Calculated properties

formula  space group  case  functional  result
Li2ZnSnS4  No. 121  uniaxial strain ε = -0.75% along [100]  r2SCAN meta-GGA  energy relative to the unstrained cell 0.114 meV/atom; uniaxial stress, positive in tension -0.208 GPa
Mg4H7F  Amm2  -1.5% uniaxial strain along [010]  HSE06@PBE  calculated smallest direct gap 5.922 eV